Calculations on one N atom on suspended graphene containing a double vacancy with its 4 rim C atoms replaced by O (activated complex for permeation) with r²SCAN+rVV10 (remark: bonds of the sheet break open) yield a harmonic wavenumber of the guest with the sheet held still (highest mode) of 1133 cm-1, a harmonic wavenumber of the guest with the sheet held still (2nd highest mode) of 338 cm-1 and a harmonic wavenumber of the guest with the sheet held still (3rd highest mode, negative if imaginary) of -169 cm-1.